DFT results

| crystal | symmetry | system | method | result |
|---|---|---|---|---|
| TcF₆ | R3̄, #148 | - | rVV10 | V/N 14 Å3/atom |
| Ni₃RuY₄ | I4/mmm, #139 | I4/mmm ordered phase, 42% dissimilar pairs | HSE06 | computed band gap 0.0 eV |
| SrNa2S2 | P-3m1 | on the lattice of SrAg2S2 | PBEsol | computed minimum direct band gap 3.393 eV |
| In₂Ta₃Se₆ | R32, #155 | - | PET-MAD-S 1.6 (machine-learned potential) | elastic stiffness coefficient c44 11.68 GPa; Poisson's ratio (Voigt–Reuss–Hill average) 0.255; longitudinal wave speed cL in a polycrystal 3.040 km/s; polycrystalline transverse sound velocity 1.743 km/s; Debye temperature ΘD from the average sound velocity 199.4 K |